Calculated properties

r2SCAN+rVV10 run on short-circuited W(110)/ZrO₂(001)/W(110) capacitor with a polar Pca2_1 film, 8 cation planes thick, bcc W strained to fit the film, abrupt single-domain model, polarization counted from cubic fluorite, with 1/2 O added for each outermost cation at its top interface, polarized toward the top interface, planes counted from the interface that the polarization points away from (remark: not checked against measurements) finished: out-of-plane polar displacement of cations relative to anions in cation layer 2 = 0.25 Å, out-of-plane polar displacement of cations relative to anions in cation layer 3 = 0.27 Å, out-of-plane polar displacement of cations relative to anions in cation layer 4 = 0.27 Å, out-of-plane polar displacement of cations relative to anions in cation layer 5 = 0.28 Å, out-of-plane polar displacement of cations relative to anions in cation layer 6 = 0.28 Å, out-of-plane polar displacement of cations relative to anions in cation layer 7 = 0.28 Å
r2SCAN+rVV10 run on short-circuited Ti(0001)/Hf₀.₅Zr₀.₅O₂(001)/Ti(0001) capacitor with a polar Pca2_1 film, 8 cation planes thick, ordered alloy, hcp Ti strained to fit the film, abrupt single-domain model, polarization counted from cubic fluorite, polarized from bottom to top, with one O moved from the film's outermost layer into the electrode at the bottom interface, one per 79 Å², neutral cell, planes counted from the interface that the polarization points away from (remark: not checked against measurements; the film became distorted at an interface) finished: out-of-plane polar displacement of cations relative to anions in cation layer 2 = 0.26 Å, out-of-plane polar displacement of cations relative to anions in cation layer 3 = 0.27 Å, out-of-plane polar displacement of cations relative to anions in cation layer 4 = 0.27 Å, out-of-plane polar displacement of cations relative to anions in cation layer 5 = 0.26 Å, out-of-plane polar displacement of cations relative to anions in cation layer 6 = 0.26 Å, out-of-plane polar displacement of cations relative to anions in cation layer 7 = 0.18 Å
r2SCAN+rVV10 run on short-circuited Mo(110)/Hf₀.₅Zr₀.₅O₂(001)/Mo(110) capacitor with a polar Pca2_1 film, 8 cation planes thick, ordered alloy, bcc Mo strained to fit the film, abrupt single-domain model, polarization counted from cubic fluorite, with Pt in place of the metal of the electrode's first plane at its top interface, polarized away from the top interface, planes counted from the interface that the polarization points away from (remark: not checked against measurements; an electrode reconstructed) finished: out-of-plane polar displacement of cations relative to anions in cation layer 2 = 0.24 Å, out-of-plane polar displacement of cations relative to anions in cation layer 3 = 0.26 Å, out-of-plane polar displacement of cations relative to anions in cation layer 4 = 0.26 Å, out-of-plane polar displacement of cations relative to anions in cation layer 5 = 0.26 Å, out-of-plane polar displacement of cations relative to anions in cation layer 6 = 0.26 Å, out-of-plane polar displacement of cations relative to anions in cation layer 7 = 0.25 Å
r2SCAN+rVV10 run on short-circuited Ru(0001)/HfO₂(111)/Ru(0001) capacitor with a polar Pca2_1 film, 6 cation planes thick, hcp Ru strained to fit the film, abrupt single-domain model, polarization counted from cubic fluorite, with 1/2 O removed for each outermost cation at its top interface, polarized away from the top interface, planes counted from the interface that the polarization points away from (remark: not checked against measurements) finished: out-of-plane polar displacement of cations relative to anions in cation layer 2 = 0.18 Å, out-of-plane polar displacement of cations relative to anions in cation layer 3 = 0.19 Å, out-of-plane polar displacement of cations relative to anions in cation layer 4 = 0.19 Å, out-of-plane polar displacement of cations relative to anions in cation layer 5 = 0.18 Å, out-of-plane polar displacement of cations relative to anions in cation layer 6 = 0.24 Å
r2SCAN+rVV10 run on ferroelectric Pca2_1 Hf₀.₅Zr₀.₅O₂(001) film sandwiched between Ti-terminated TiN(111) electrodes under short-circuit conditions, 8 cation planes thick, ordered alloy, rock-salt TiN strained to fit the film, abrupt single-domain model, polarization counted from cubic fluorite, polarized from bottom to top, with one added H atom between cation planes 6 and 7 from the bottom, one per 79 Å², neutral cell, planes counted from the interface that the polarization points away from (remark: not checked against measurements; the film became distorted at an interface) finished: out-of-plane polar displacement of cations relative to anions in cation layer 2 = 0.25 Å, out-of-plane polar displacement of cations relative to anions in cation layer 3 = 0.26 Å, out-of-plane polar displacement of cations relative to anions in cation layer 4 = 0.27 Å, out-of-plane polar displacement of cations relative to anions in cation layer 5 = 0.27 Å, out-of-plane polar displacement of cations relative to anions in cation layer 6 = 0.27 Å, out-of-plane polar displacement of cations relative to anions in cation layer 7 = 0.20 Å